Q: What does DFT (LDA) give for Ga2NP (No. 160) (at 9 GPa)?
A: The density of states within about 0.2 eV of the Fermi level is 0.073 states/eV per atom.

Q: What does PBE+D3(BJ) give for TiSnSe4 (No. 164) (+0.5% biaxial strain in the (0001) plane)?
A: The density of states within about 0.2 eV of the Fermi level is 0.208 states/eV per atom, the energy relative to the unstrained cell is 0.309 meV/atom and the mean in-plane stress, positive in tension is 0.596 GPa.

Q: What does DFT (PBEsol) give for In2S2Te (No. 139)?
A: The density of states within about 0.2 eV of the Fermi level is 0.765 states/eV per atom.

Task: estimate the SCAN result for PtTe (R-3m).
Answer: density of states within about 0.2 eV of the Fermi level 0.448 states/eV per atom and mean Fermi velocity 8.656 10⁵ m/s

Q: What does DFT (PBEsol) give for RuNiGe2 (No. 123) (+3% biaxial strain in the (001) plane, other dimensions held)?
A: The density of states within about 0.2 eV of the Fermi level is 0.672 states/eV per atom.

Task: estimate the DFT (PBE) result for NiPdGe (No. 129) (on the lattice of IrPdGe).
Answer: density of states within about 0.2 eV of the Fermi level 0.237 states/eV per atom

Q: What does DFT (PBE) give for TlInP2 (P4/mmm)?
A: The density of states within about 0.2 eV of the Fermi level is 0.374 states/eV per atom and the mean Fermi velocity is 8.306 10⁵ m/s.

Task: estimate the DFT (PBE) result for Ir2NiCuAl4 (No. 65) (-1.2% uniaxial strain along [010]).
Answer: density of states within about 0.2 eV of the Fermi level 0.308 states/eV per atom, energy relative to the unstrained cell 0.665 meV/atom and uniaxial stress, positive in tension -1.401 GPa

Task: estimate the DFT (r2SCAN) result for TiV2 (No. 227) (-1.5% uniaxial strain along [111]).
Answer: density of states within about 0.2 eV of the Fermi level 2.660 states/eV per atom, energy relative to the unstrained cell -0.925 meV/atom and uniaxial stress, positive in tension 1.028 GPa

Task: estimate the DFT (PBE) result for ZrNb2IrSi4 (No. 6).
Answer: density of states within about 0.2 eV of the Fermi level 0.430 states/eV per atom

Q: What does r2SCAN+rVV10 give for Hf4Nb3 (No. 44)?
A: The density of states within about 0.2 eV of the Fermi level is 1.225 states/eV per atom.

Task: estimate the GFN1-xTB (tight binding) result for NbMoS3Se (No. 156).
Answer: density of states within about 0.2 eV of the Fermi level 0.782 states/eV per atom